DFT results

- Ru self-diffusion along the coincidence interface of Ru(0001) with bcc Ta(110), matched at 6:5 surface cells, rotated by 19.5°, Ta strained by 0.2% and -1.8%: RPBE (remark: the same calculation in r2SCAN missed its lab check; an idealized interface; may depend on the cell's width) energy of formation of a Ru self-interstitial 2.59 eV